First-principles data

We ran r2SCAN on HSE06 geometries on Ni_Ga in gallium mononitride (charge 0, spin 3/2, about C3v symmetry, nucleus: Ga with 4 N at 1.94 to 1.95 Å, 3.18 Å from the atom with the most spin, mean of 6 alike) and found that its e²qQ/h for ⁶⁹Ga is -1.81 MHz and its Voronoi atomic spin population ρ is 0.005 electrons.